1. Ru(CH2CHCH2)2(cod) adsorbed on Ru(0001) precovered with 7.5 O per nm², 1.59 nm² cell, cod: 1,5-cyclooctadiene: r2SCAN+rVV10//rev-vdW-DF2 (remark: the same calculation in rev-vdW-DF2 missed its lab check on clean surfaces) E_ads (negative if bound) -1.90 eV
2. Rh(Me-amd)(CO)2 adsorbed on Rh(111) precovered with 7.6 CO per nm², 1.57 nm² cell, Me-amd: N,N'-dimethylacetamidinate: RPBE//rev-vdW-DF2 (remark: the same calculation in rev-vdW-DF2 missed its lab check on clean surfaces) E_ads (negative if bound) 1.47 eV
3. AlH3(N(CH3)3) adsorbed on Mo(110) precovered with 2.3 (Cp) per nm², simulation cell of 1.75 nm² in the surface plane: r2SCAN+rVV10//rev-vdW-DF2 (remark: the same calculation in rev-vdW-DF2 missed its lab check on clean surfaces; it may split as it lands) E_ads (negative if bound) -3.65 eV
4. H2 adsorbed on Ir(211) precovered with 9.1 H per nm², 1.09 nm² cell: rev-vdW-DF2 (remark: this method missed its lab check on clean surfaces) E_ads (negative if bound) -0.07 eV